Computed values

Crystal  Symmetry  System  Theory  Remark  Result
In$_{4}$BaSb$_{2}$  C2/m  +2.25% shear deformation between [001] and [010]  DFT-r2SCAN  -  density of states within about 0.2 eV of the Fermi level 0.259 states/eV per atom
Ag$_{2}$Mn$_{3}$Rh  Pm  -  DFT-HSE06  doubtful  volume 16.4 Å³ per atom
ZnGeO3  Cmcm  -  RPA@r2SCAN  -  formation energy -1.68 eV per atom
CuGaO2  Pna21  -  DFT-PBEsol  -  onset of strong absorption (10 per μm) 1.867 eV; reflectance at 589 nm 19.90 %; refractive index at 589 nm 2.425; extinction coefficient at 589 nm 0.615; refractive index at 193 nm 1.846; extinction coefficient at 193 nm 0.778
Mg$_{4}$KPAs$_{2}$  P4/mmm  under 2 GPa pressure  DFT-HSE06  -  change in volume -6.006 %
CrCu2ZnN  P4/mmm  -  DFT-PBEsol  -  density of states within about 0.2 eV of the Fermi level 0.507 states/eV per atom; spin polarisation near the Fermi level 24.67 %; largest spin moment on one atom 1.407 μB; magnetocrystalline anisotropy (positive for an easy axis) -0.031 meV/atom; magnetocrystalline anisotropy per volume (positive for an easy axis) -0.441 MJ/m³; orbital moment of the most magnetic element -0.010 μB
NaPbRhH6  F-43m  -  WC  -  bulk modulus 42 GPa
Na$_{2}$HI  P4/mmm  -  RPA@r2SCAN  -  formation energy -0.78 eV per atom
Ga$_{5}$Co$_{4}$Fe  P4/mmm  -  OFR2  -  density of states within about 0.2 eV of the Fermi level 0.493 states/eV per atom; spin polarisation near the Fermi level -10.53 %; largest spin moment on one atom 2.205 μB
N$_{2}$O  Pnma  under 8 GPa pressure  PET-OMAD-S+D3(BJ) (machine-learned potential)  -  volume 10.3 Å³ per atom
Pb$_{4}$Ni  P3$_{1}$21  -  SevenNet-l3i5 (machine-learned potential)  without LO-TO splitting  highest zone-center phonon frequency 128 cm⁻¹
BiHg$_{3}$I$_{3}$  Pm  -  PET-OMAD-S (machine-learned potential)  -  formation energy -0.26 eV per atom
AuRu$_{3}$Hf$_{8}$  P4/mmm  -  PET-OMat-S (machine-learned potential)  -  volume 19.1 Å³ per atom
BaSrNi2Zn2Ge4  C222  at 4 GPa  DFT-r2SCAN  -  volume 18.5 Å³ per atom
Zr$_{2}$Sc$_{3}$N$_{4}$  R-3m  -  DFT-HSE06  -  density of states within about 0.2 eV of the Fermi level 0.241 states/eV per atom
PbGa2Se2Te2  Cccm  on the lattice of BaGa2Se2Te2  SCAN+rVV10  -  calculated band gap 1.35 eV
NbHfPb$_{2}$O$_{6}$  I4/mmm  -  DFT-r2SCAN  -  density of states within about 0.4 eV of the Fermi level 0.386 states/eV per atom
Pd2Si  P-62m  -2% biaxial strain in the (10-10) plane  HISS  -  density of states within about 0.2 eV of the Fermi level 0.152 states/eV per atom; energy relative to the unstrained cell 7.324 meV/atom; mean in-plane stress, positive in tension -4.537 GPa
Al$_{2}$Rh$_{4}$FeMg  P4/mmm  -  DFT-HSE06  -  lowest optical phonon at the zone centre (negative if imaginary) 149.8 cm⁻¹
V$_{4}$Hf$_{3}$N$_{7}$  C2/m  -  DFT-r2SCAN  -  formation energy -1.48 eV per atom
Ru$_{5}$MoSi$_{4}$  P4/mmm  -  DFT-r2SCAN  -  density 9.273 g/cm³; mean distance to the nearest neighbour 2.501 Å; lattice constant a 2.885 Å; lattice constant c 15.36 Å; mean distance from the Mo site to its 14 nearest neighbours 2.868 Å
hcp In  P6$_{3}$/mmc  -  r2SCAN+D3(BJ)  -  density of states within about 0.2 eV of the Fermi level 0.436 states/eV per atom; mean Fermi velocity 14.83 10⁵ m/s; energy relative to the I4/mmm structure 13.69 meV/atom
BaB2PbO6  R-3  -  DFT-HSE06  -  formation energy -2.24 eV per atom
Ni$_{4}$CrY  F-43m  -  r2SCAN+rVV10  -  net magnetic moment 0.97 μB per atom